First-principles data

Within DFT (r2SCAN), Cr1 N1 V2 Zn1 (space group P4/mmm) (remark: doubtful) is found to have a lowest optical phonon at the zone centre (negative if imaginary) of 122.6 cm⁻¹. Within DFT-PBEsol, Co1 Cu4 Nb1 (space group F-43m) is found to have a lowest optical phonon at the zone centre (negative if imaginary) of 79.76 cm⁻¹. Within DFT-PBEsol, As1 Si1 Zr3 (space group Cmcm) is found to have a lowest optical phonon at the zone centre (negative if imaginary) of 75.75 cm⁻¹. Within rVV10, C10 F4 N4 S4 (space group P21/c) (at the lattice parameters of C10H4N4S4) is found to have a lowest optical phonon at the zone centre (negative if imaginary) of 38.76 cm⁻¹.